DFT results

(Zn, O)-codoped zb-AlN (Zn on 4.17% of cation sites, O on 4.17% of anion sites), fully relaxed Al$_{46}$Zn$_{2}$N$_{46}$O$_{2}$ supercell, one special quasi-random structure by GGA-PBEsol (remark: not checked against measurements) → a-axis lattice constant 4.383 angstrom